First-principles data

Calculations on Hf3VN4 (space group P4/mmm, no. 123) with r2SCAN meta-GGA yield a DOS within ~0.2 eV of E_F of 0.312 states/eV per atom and a spin polarization around the Fermi energy of 29.41 %.